DFT results

Crystal & Space group & Case & Theory & Remark & Result & experimental value \\
\hline
orthorhombic Ru3CoHf2Si4 & C222 & constrained to the Hf2CoNi3Si4 lattice & PBEsol & - & N(E) within ~0.2 eV of E_F 0.590 states/eV per atom & - \\
CsRbPtCl6 & F-43m & at 4 GPa & PBEsol & - & harmonic average of the effective mass of holes over crystal directions 2.412 m_0 & - \\
tetragonal SnSrLi2S4 & I-42m & pressure: 2 GPa & GW (G₀W₀@PBEsol) & - & calculated energy gap 3.92 eV & SnSrLi2S4 (tetragonal, I-42m) at ambient pressure: band gap = 3.1 eV \\
cubic MgOsYLu & F-43m & uniaxially strained by +1.6% along [110] & PBEsol & - & ρ 9.569 g/cm^3; mean nearest-neighbor separation 2.972 Å; shortest center-to-vertex distance in the Os coordination polyhedron 2.965 Å; maximum first-shell Os–neighbour separation r_max 3.032 Å; mean lateral strain ε_lat -0.539 % & - \\
tetragonal RuO2 & P42/mnm & uniaxially strained by -0.5% along [001] & PBEsol & - & N(E) within ~0.2 eV of E_F 0.567 states/eV per atom; strain energy per atom 0.360 meV/atom; uniaxial stress (tension positive) -2.033 GPa & - \\
PTeSbSe2 & - & sheet & rev-vdW-DF2 & doubtful & electron affinity χ 4.81 eV & - \\
monoclinic Zn2LiO3 & C2/c & uniaxially strained by -0.8% along [010] & PBEsol & doubtful & N(E) within ~0.4 eV of E_F 0.576 states/eV per atom & - \\
monoclinic BiSb3Se2Te4 & Cm & uniaxially strained by +0.75% along [010] & PBE+D3(BJ) & - & volume per atom 30.2 Å^3/atom & - \\
CsCl-type CoSi & Pm-3m & - & PBEsol & - & N(E) within ~0.2 eV of E_F 0.880 states/eV per atom; Fermi velocity averaged over the Fermi surface 2.492 10⁵ m/s; spin polarization near the Fermi level -55.19 %; max. atomic spin moment m_s 0.539 μ_B & - \\
monoclinic FeMnB8 & P2/m & - & PBE & - & volume per atom 7.2 Å^3/atom & - \\
tetragonal ordered Si0.5Ge0.5O2 & I41md & - & AM05 & - & calculated min. direct gap 3.083 eV & - \\
TaNbO5 & P1 & - & r2SCAN & - & harmonic average of the effective mass of holes over crystal directions 2.041 m_0 & - \\